DFT-PBEsol gives adsorbed atomic Cl on the (110) surface of W in Im-3m (unreconstructed, with the step along [1-11], on the vicinal (5 4 -1) surface with terraces 11.6 Å wide, one Cl per 8.2 Å of step) (remark: the same calculation in r2SCAN+rVV10 missed its lab check) a terrace-to-step segregation energy (lowest-energy site on each, positive for enrichment at steps) of 0.54 eV, a change in step formation energy per unit length when Cl moves from a terrace site to a step site of -66 meV/Å, a dilute-limit Boltzmann estimate of log10(best step site occupancy/best terrace site occupancy) at 25 °C of 9.2, a dilute-limit Boltzmann estimate of log10(best step site occupancy/best terrace site occupancy) at 200 °C of 5.8 and a dilute-limit Boltzmann estimate of log10(best step site occupancy/best terrace site occupancy) at 400 °C of 4.1.